First-principles data

| crystal | system | functional | remark | oxygen K-edge absorption threshold shift ΔE relative to the same atom in the absence of the defect [eV] | O K-edge XAS centroid shift vs. the same atom in the defect-free structure [eV] |
|---|---|---|---|---|---|
| amorphous InGaZnO4 (a-InGaZnO4) | O atom (neighbours Ga at 1.82 Å (which has 4 O), Ga at 1.84 Å (4 O), Zn at 2.05 Å (6 O); 2.88 Å from the defect) at an O vacancy (charge 0; the missing O was bonded to 2 Ga and 1 Zn; nearest metals Ga at 1.1 Å, Zn at 2.1 Å, Ga at 2.8 Å, Ga at 3.0 Å and Ga at 3.2 Å) | LAK with a full core hole on r2SCAN geometries | such values missed their lab check; a learned potential made the glass | -0.64 | -0.56 |